## LaYCu3 (Cmcm, #63)
r2SCAN results
shear modulus: 18 GPa
Young's modulus: 49 GPa

## Na4HgSe3 (Cc, #9)
r2SCAN+rVV10 results
shear modulus: 8 GPa
Young's modulus: 22 GPa

## SrCdAl3 (I4mm)
r2SCAN results
shear modulus: 41 GPa
Young's modulus: 99 GPa

## NiIn2 (I4/mmm, #139)
r2SCAN results
shear modulus: 50 GPa
Young's modulus: 127 GPa

## Pb15NbTe24 (P1, #1)
r2SCAN+rVV10 results
shear modulus: 13 GPa
Young's modulus: 33 GPa

## YPt3Al2 (Imma, #74)
r2SCAN results
shear modulus: 66 GPa
Young's modulus: 174 GPa

## Mg2Ti7O15 (P21/m, #11)
r2SCAN results
shear modulus: 75 GPa
Young's modulus: 199 GPa

## CoNi3Si4 (Pm, #6)
r2SCAN results
shear modulus: 91 GPa
Young's modulus: 236 GPa

## Ti3Te4 (C2/m, #12)
r2SCAN results
shear modulus: 34 GPa
Young's modulus: 84 GPa

## rock-salt MgSe (Fm-3m)
r2SCAN results
shear modulus: 47 GPa
Young's modulus: 113 GPa

## Sn3Te (P4/mmm, #123)
r2SCAN+rVV10 results
shear modulus: 30 GPa
Young's modulus: 75 GPa

## Hf4C3 (R-3m, #166)
PBEsol results
shear modulus: 105 GPa
Young's modulus: 265 GPa